Simulation summary

| compound | symmetry | expt. | theory | remark | calculated energy gap [eV] |
|---|---|---|---|---|---|
| La4GeS3 | I4/mmm, no. 139 | - | r2SCAN+rVV10 | - | 0.0 |
| CdLiNaTe2 | Cmc21, no. 36 | - | r2SCAN+rVV10 | - | 1.9 |
| Sn6Pt2Ni | P4bm, no. 100 | - | DFT (r2SCAN) | - | 0.0 |
| LaZnAsO | P63mc | LaZnAsO (P4/nmm): optical gap = 1.5 eV (direct allowed; weak absorption tail below 3 eV, assigned with bulk data and calculations, optical absorption) | hybrid DFT (HSE06) | - | 1.8 |
| diyttrium tritelluride | R-3m, no. 166 | - | hybrid DFT (HSE06) | - | 1.7 |
| O-form phosphoric anhydride | - | P2O5 (amorphous): optical gap = 8.6 eV (UV absorption edge) | DFT (r2SCAN) | - | 6.4 |
| Fe2Sr2BaN4 | Immm, no. 71 | - | hybrid DFT (HSE06) | - | 1.5 |
| Bi5Co4Zr4Y2K3Se2 | R3m, no. 160 | - | r2SCAN+rVV10 | - | 0.0 |
| Ag2SiTeO6 | R3 | - | hybrid DFT (HSE06) | - | 2.5 |
| Bi2Mg2Ba | P-3m1, no. 164 | - | hybrid DFT (HSE06) | - | 1.1 |
| Dy9Nd6H4O15F11 | Cm, no. 8 | - | hybrid DFT (HSE06) | 4f levels left out | 5.4 |
| cadmium pyroborate | P-1, no. 2 | - | DFT (r2SCAN) | - | 3.2 |
| Pt3Ge | R-3, no. 148 | - | DFT (r2SCAN) | - | 0.0 |
| BiRu3O9 | R-3 | - | hybrid DFT (HSE06) | - | 1.7 |
| Mg3Li2Ge2Se8 | P21, no. 4 | - | hybrid DFT (HSE06) | - | 2.2 |
| HfGe2MoTe3O2F16 | C2, no. 5 | - | hybrid DFT (HSE06) | - | 2.8 |